Simulation summary

SrV2O5 [#59] by Boltzmann equation in r2SCAN+U → relative coherence contribution to the lattice thermal conductivity at 300 K (r2SCAN+U) 3.51 %, mean relative phonon linewidth at 300 K (r2SCAN+U) 1.5 %
NaSi [#15] by HSE06 → calculated bandgap energy 1.6 eV
AgGa2AsSe2 [#119] by HSE06 → calculated bandgap energy 0.9 eV
MoAl3 [#71] by r²SCAN → magnetic moment 0.0 Bohr magnetons per atom
orthorhombic AgInS2 by perturbation theory (r2SCAN) → clamped-ion permittivity ε_∞ used for AMSET transport calculations 6.4
Ta2W5 [#139], spin-orbit: if heavy by the Boltzmann equation for a metal (r2SCAN, scaled by Ziman's formula, with PBEsol's spin-orbit correction) → ρ_ph(77 K) from Ziman's formula (r2SCAN, with any SOC correction) 0.59 uOhm cm
BaErCuSe3 [#63], temperature: 300, mass of: Ba, mass: 85.5 by Boltzmann equation in PET-OMat, on a structure that the potential relaxed and DFT didn't, with Ba's mass set to 85.5 → MLIP-BTE ⟨κ_l⟩ at 300 K with one element assigned a different mass 1.74 W/m·K, largest eigenvalue of the κ_l tensor at 300 K (Peierls–Boltzmann equation, machine-learned force field, mass of one species rescaled) 2.74 W/m·K, Boltzmann-transport lattice thermal conductivity κ_l along the poorest-conducting direction at 300 K from a machine-learned force field after mass substitution on one element 1.03 W/m·K, MLIP-BTE phonon thermal conductivity anisotropy factor (highest/lowest direction) at 300 K with one element's atomic mass modified 2.66, mean lattice thermal conductivity κ_l at 300 K from Boltzmann transport using an ML potential, with all elements monoisotopic and one assigned a different mass 1.76 W/m·K, mean relative phonon linewidth at 300 K (BTE, machine-learning potential, one element's mass changed) 2.83 %
GeSi2O6 [C2] by r²SCAN → calculated min. direct gap 5.65 eV
V8O [#136] by r2SCAN+rVV10 → crystallographic density D_x 6.35 g cm⁻³, energy above the convex hull of competing phases -33 meV/atom, cohesive energy of the solid 5.26 eV atom⁻¹, Fermi-level density of states 0.80 per eV per atom
Sr8Ni [#225] by r²SCAN → magnetic moment 0.1 Bohr magnetons per atom
MgCd2Te3 [#9] by Boltzmann equation in the hybrid HSE06 → lattice thermal conductivity anisotropy ratio κ_max/κ_min at 300 K (BTE, HSE06) 1.12, smallest principal value of the HSE06 BTE lattice thermal conductivity tensor at 300 K 4.36 W/m·K, HSE06-BTE average phonon linewidth normalized by frequency at 300 K 1.40 %, κ_l,avg (HSE06, T = 300 K) 4.62 W/m·K
Ag2CdZn3Ga2S8 [#1] by r2SCAN+rVV10 → highest AO figure of merit for longitudinal acoustic waves 3.46 10⁻¹⁵ s³/kg, maximum n⁷p²/(ρv) for Brillouin scattering 157 10⁻⁹ m² s/kg, orientation-averaged dn/dp 1.74 10⁻³ per GPa, largest stress-optical coefficient 25.4 per TPa
In3GaO6 [#148] by Boltzmann equation in r2SCAN → proportion of κ_L due to wave-like phonon tunnelling at 300 K (Boltzmann equation, r2SCAN) 5.26 %, ratio of κ_L in the most conductive direction to that in the least conductive at 300 K (Boltzmann transport, r²SCAN) 1.19, lattice thermal conductivity along the least conductive direction at 300 K (r2SCAN) 10.5 W/m·K, average relative linewidth ⟨Γ/ω⟩ at 300 K from the r2SCAN phonon Boltzmann equation 1.96 %, average lattice thermal conductivity at 300 K from the Boltzmann transport equation with r2SCAN 11.79 W/m·K
delafossite CuGaO2 [#166] by AMSET without the carriers' screening of phonons (r2SCAN's bands fitted to HSE06's, with spin-orbit coupling) → Fröhlich scattering fraction for holes in the impurity-free crystal at 600 K 82 %, best-to-worst-axis S²σ ratio at 600 K from AMSET, at the hole concentration that maximises the best-axis S²σ 4.5, maximum p-type power factor along the best axis at 600 K from AMSET 21.7 μW/(cm K²), σ (p = 10¹⁹ cm⁻³, 600 K, AMSET) 4 S/cm, hole mobility at p = 10¹⁹ cm⁻³ and 600 K (AMSET) 3 cm²/Vs
La2InN(001) [#63] by r²SCAN → surface energy per unit area 0.8 J m-2
InGeO3 [#162] by DD-RSH-CAM with spin-orbit coupling → calculated bandgap energy 4.1 eV
BeCdSn2P4 [#82] by r2SCANh, of the electrons alone, at long wavelengths → n_max − n_min 0.017, refractive index 3.099
Mg2TeSe(01-18) [#160] by r2SCAN+rVV10 → surface energy per unit area 0.5 J m-2
KCd2Br5 [#11] by r2SCAN+rVV10 → crystallographic density D_x 4.15 g cm⁻³, energy above the convex hull of competing phases 75 meV/atom, cohesive energy of the solid 2.60 eV atom⁻¹
CrVO4-type TiPO4, gap: HSE06, wavelength: 193, thickness: 500 by an independent-particle absorption spectrum (r2SCAN+U, shifted to HSE06's gap) → calculated absorption onset offset E_onset − E_g 0.21 eV, real refractive index (193 nm) 1.94, optical anisotropy Δn (193 nm) 0.315
Na2PdP(310) [#63] by r2SCAN+rVV10 → work function Φ 3.5 eV
Ca3BN3 [#123] by G₀W₀@r2SCAN → G0W0 onset of fast impact ionisation for electrons 6.49 eV, calculated G0W0 quasiparticle gap used in the ionisation rate calculation 1.71 eV, G0W0 onset energy for rapid impact ionization by hot holes 12.0 eV, G0W0 electron lifetime at 15 eV above the CBM 0.55 fs
V4Ru5Zn [#166] by r²SCAN → volume 13 Å^3/atom
Sc5Sb4Te [#12], spin-orbit: if heavy by the Boltzmann equation for a metal (on r2SCAN's electron-phonon coupling, with PBEsol's spin-orbit correction) → r2SCAN electron-phonon resistivity at 300 K, SOC-corrected where applicable 20.31 uOhm cm, ρ_ph(300 K) along the best-conducting direction (r2SCAN, SOC-corrected where applicable) 19.92 uOhm cm, ρ_max/ρ_min over directions (r2SCAN, SOC-corrected where applicable) 1.04, electron λ_mfp (300 K, r2SCAN, any SOC correction applied) 14.9 nm, τ_Drude(300 K) 23.8 fs, ρ(300 K) for 8 nm × 8 nm wire (r2SCAN, SOC-corrected where applicable) 55.0 uOhm cm